Computed values

RuLa4Mg [F-43m], Pt_Ru, 1/4 substitution
functional: HSE06
calculated gap between filled and empty levels: 0.000 eV

PbZnBa [P6_3/mmc], Mg_Zn, 1/8 substitution
functional: vdW-DF3-opt1
calculated gap between filled and empty levels: 0.000 eV

VInO4-I, Te_In (site 1 of 2), doped with 25% tellurium
functional: r²SCAN+rVV10
calculated gap between filled and empty levels: 0.979 eV

Ac2MnNiO6 [C2/m], neutral Ni vacancy, 40-atom cell
functional: r2SCAN
calculated gap between filled and empty levels: 0.000 eV

In2MoSbO8 [Cmmm], neutral V_O (next to 2 In and 1 Sb), 24-atom supercell
functional: B3PW91
remark: not the ground state
calculated gap between filled and empty levels: 1.305 eV
net spin moment of the cell: 1.992 μB
largest spin moment on one atom: 0.809 μB

Al7Ru4Sb [P-1], large pair separation
functional: AM05
calculated gap between filled and empty levels: 0.000 eV

HfSiO4 [I4_1/amd], Re_Si, doped with 25% rhenium
functional: HSE06
calculated gap between filled and empty levels: 2.251 eV
net spin moment of the cell: 3 μB
largest spin moment on one atom: 1.410 μB

stannite-type CdCu2GeTe4
functional: TPSSh
calculated gap between filled and empty levels: 0.492 eV